Computed values

Formula & Space group & Method & Result \\
\hline
Ba2MnScO6 & Fm-3m & r2SCAN+U & highest O NQR frequency 0.829 MHz \\
NaO6Si2Tb & P-1 & DFT (r2SCAN) & volume 14.1 Å³/atom \\
C6H10N18O2 & P-1 & r2SCAN+SOC & VB spin splitting 0.00 meV; VB spin-splitting coefficient α 0.00 eV Å; CB spin splitting 0.00 meV; CB spin-splitting coefficient α 0.00 eV Å \\
Fe2Ni8Sn & C2/m & DFT (r2SCAN) & ⟨V_Bader⟩(Fe) 10.4 Å³; ⟨V_Bader⟩(Ni) 11.4 Å³; ⟨V_Bader⟩(Sn) 15.0 Å³ \\